amorphous Ga-Zn oxide (Ga:Zn = 1:1), Ga atom (bonded to 4 O at 1.78 to 1.89 Å) (the higher in coupling of 2 such), defect-free, quenched sample 4; LAK on r2SCAN geometries (remark: such values missed their lab check; a learned potential made the glass; the sign means little, as η is near 1); quadrupole interaction constant C_Q of the ⁷¹Ga nucleus: 18.1 MHz
a-GaZnO (Ga:Zn = 5:1), Ga atom (bonded to 6 O; 3.70 Å from the defect) at an O vacancy with one H 2.0 Å away (charge -1; as H on metal; the missing O was bonded to 3 Ga; the metals nearest to the vacant site are Ga at 1.2 Å, Ga at 1.5 Å, Ga at 2.9 Å, Ga at 3.3 Å and Ga at 3.5 Å); HSE06 on r2SCAN geometries (remark: such values missed their lab check; a learned potential made the glass; metals trap two of the electrons; includes a lasting rearrangement of the glass); quadrupole interaction constant C_Q of the ⁷¹Ga nucleus: -19.2 MHz